## Al4Sb3As (space group P-43m), B on Sb's site, an ordered alloy
DFT-HSE06 results
d_NN(B–Al) at q = -1: 2.17 Å
displacement of B from the lattice site in charge state -1: 0.02 Å
d_NN(B–Al) at q = -2: 2.10 Å
displacement of B from the lattice site in charge state -2: 0.02 Å